First-principles data

the aqueous-phase ligand substitution step [Sn(OH)6]²⁻ + H⁺ + Cl⁻ ⇄ [SnCl(OH)5]²⁻ + H2O was studied in ωB97M-V/SMD//B3LYP-D4 with 12 explicit outer waters (remark: not checked against measurements, and ωB97M-V/SMD's mean absolute error on binding constants is 1.8 log units), where its log_10 K (25 °C) equals 6.0 and its standard reaction Gibbs energy at 25 °C equals -34.5 kJ mol⁻¹. the gas-phase dissociative electron attachment e⁻ + InMe(NEtMe) → In(NEtMe)⁻ + CH3 was studied in CCSD(T)//ωB97X-D3(BJ) (remark: not checked against measurements), where its thermochemical threshold E_th(0 K) equals 0.62 eV. a ferroelectric Pca2_1 Hf0.5Zr0.5O2(111) film sandwiched between Ru(0001) electrodes under short-circuit conditions (6 cation planes thick, ordered alloy, hcp Ru strained to fit the film, abrupt single-domain model, polarization counted from cubic fluorite, with La in place of all the outermost cations and 1/2 O removed for each outermost cation at its top interface, polarized away from the top interface) was studied in PBEsol on r²SCAN+rVV10 geometries (remark: the same calculation in HSE06 missed its lab check), where its electron injection barrier at the electrode from which the polarization points away equals 2.18 eV, its electron barrier height for polarization directed toward the interface equals 1.69 eV, its hole Schottky barrier height with polarization pointing away from the interface equals 1.81 eV and its hole Schottky barrier height with polarization pointing toward the interface equals 2.30 eV. Within optB88-vdW on rev-vdW-DF2 geometries, an ordered monolayer of the carboxylic acid C7H6O2 (R-COOH → RCOO* + ½ H2, R = phenyl) on bare W(110) (remark: not checked against measurements; a small difference, which magnifies errors; at one density or more, a carboxylate has bent over, and binds through its carbon too) is found to have a grafting energy per additional molecule between grafting densities of 3.54 and 4.04 nm⁻² (negative = favourable) of -2.6 eV.